LuBiO4 (P2/c), (001) surface, 5.4 Å film | DFT (PBEsol) | electron affinity 6.08 eV
Sn2Ge2SSe7 (Pm), neutral H interstitial defect, 24-atom cell, μ_i = μ_i(pure element) | rVV10 | energy of formation -0.24 eV
LaRhNP (P4/nmm) | r2SCAN meta-GGA | average volume per atom 15.8 A^3/atom
AgTaHf(101) slab (P4/nmm), 12.8 Å slab | DFT (PBEsol) | density of states N(E) averaged over approximately E_F ± 0.2 eV 0.956 states/eV per atom
SnTiSr2O6 (Fm-3m) | mBEEF | E_f -2.95 eV atom⁻¹
tetragonal zirconium dioxide | DFT-LDA | calculated maximum bandgap in the neighbourhood of the Fermi energy 3.931 eV | calculated HOMO-LUMO energy gap ΔE_HL 3.931 eV [expt.: band gap = 5.8 eV (tetragonal)]
Al12RhIr3 (Imm2) | PET-MAD-S 1.6 (machine-learned potential) | Hill-averaged shear modulus G_H 62.21 GPa | E_VRH 162.2 GPa | ω_max(Γ) of the simulation cell 439.6 cm⁻¹ | IrAl3–RhAl3 mixing energy (P63/mmc endmembers as reference) 0.103 meV atom⁻¹ | Poisson's ratio (Hill) 0.303 | isotropic aggregate V_P 5.689 km s⁻¹
PdTa2Se6 (C2/m), neutral Ta on the Pd site, 45-atom cell, μ_i = μ_i(pure element) | r2SCAN meta-GGA (remark: doubtful: it includes the strain energy of another functional's geometry) | energy of formation 0.80 eV
Sn4Ir (Ccce) | r2SCAN+SOC (remark: doubtful) | density of states N(E) averaged over approximately E_F ± 0.2 eV 0.361 states/eV per atom
NiRh2Ta(100) slab (I4/mmm), 7.7 Å slab | r2SCAN meta-GGA | WF 4.60 eV
IrWNbO9 (P3) | DFT-LDA | density of states N(E) averaged over approximately E_F ± 0.4 eV 0.375 states/eV per atom
Ga4Se3S (Pmc21), sheet, 1 layer | DFT-LDA (remark: doubtful) | IP 6.11 eV